compound	symmetry	system	theory	remark	E_form [eV]
Cd2Zn3Se5 (cadmium zinc selenide)	R3m, rhombohedral	V_Se⁰ (site 2 of 5), 40-atom supercell, referenced to the pure elements	PBEsol+D3	doubtful: it includes the strain energy of another functional's geometry	4.1